## AlZn₂CuTe₄ in Ama2
SevenNet-0 (machine-learned potential) results
polycrystalline transverse sound velocity: 1.756 km s⁻¹
Debye temperature Θ_D from the average sound velocity: 191.7 K

## In2Sn in Fm-3m, on the lattice of In2Ge
SCAN results
average Fermi velocity: 9.550 10⁵ m/s

## Zn₂SbPO₆ in Cmcm
r2SCAN results
computed E_gap: 3.69 eV

## NiCoCr₄B₄ in Pmmm, +1% biaxial strain in the (100) plane
PBEsol results
density of states N(E) averaged over approximately E_F ± 0.2 eV: 0.673 states/eV per atom
strain energy E_s: 2.468 meV per atom
mean in-plane stress σ_∥ (positive = tensile): 4.527 GPa

## Fe2Pd3Ni3 in Pmmm
EAM (force field) results
B_0: 153 GPa

## GaIn₂PtZr₄ in P4mm
PBEsol results
computed E_gap: 0.00 eV

## NaKFrAs in P-3m1
r²SCAN+D3(BJ)+SOC results
remark: doubtful: it relaxed to a cell whose proportions differ from the given one's by over 8%
volume: 37.5 Å3/atom

## Ru₃Ta in Pm-3m
GW (G₀W₀@PBEsol) results
computed E_gap: 0.00 eV

## BiCu₄Ca₂Ba₂Sb₃ in Cm
PBEsol results
volume: 25.4 Å3/atom

## SnHgCu₂Se₂Te₂ in P1, P1 order with 50% unlike pairs
SOGGA results
density of states N(E) averaged over approximately E_F ± 0.4 eV: 0.289 states/eV per atom

## MgAuPd₂ in P4₂/mmc, +0.5% uniaxial strain along [110]
PET-MAD-S 1.6 (machine-learned potential) results
volume: 16.0 Å3/atom

## Pb₇SiC₄ in P3m1
SCAN+rVV10 results
density of states N(E) averaged over approximately E_F ± 0.4 eV: 0.296 states/eV per atom